Calculated properties

Compound & Space group & Case & Functional & Remark & Surface formation energy [J/m2] \\
\hline
HfNbCoSi$_{2}$ & C2/m & (0 1 0) facet, 3.8 Å film & DFT (PBEsol) & - & 2.64 \\
Mg2YAg & F-43m & (110) surface, 9.9 Å film & r²SCAN+D3(BJ)+SOC & doubtful: it includes the strain energy of another functional's geometry & 1.13 \\
Fr$_{2}$TaCl$_{6}$ & Fm-3m & (1 1 1) facet, 6.0 Å film & r2SCAN meta-GGA & - & 0.09 \\
Sc$_{6}$Se$_{5}$S & C2/m & (0 1 0) facet, 11.4 Å film & SevenNet-l3i5 (machine-learned potential) & - & 0.65 \\
FeRhPd & P4/nmm & (1 1 0) facet, 3.8 Å film & MACE-MPA-0 (machine-learned potential) & - & 1.79 \\
ZrTi4Ir & C2/m & (100) surface, 12.1 Å film & HSE06 hybrid DFT & doubtful: it includes the strain energy of another functional's geometry & 2.40 \\
RuRhCoAl & P3m1 & (11-20) facet, 6.8 Å film & PET-OMat-S (machine-learned potential) & - & 2.12 \\
Sc$_{6}$CN$_{2}$ & C2/m & (1 0 0) facet, 6.9 Å film & DFT-LDA & doubtful: it includes the strain energy of another functional's geometry & 1.45 \\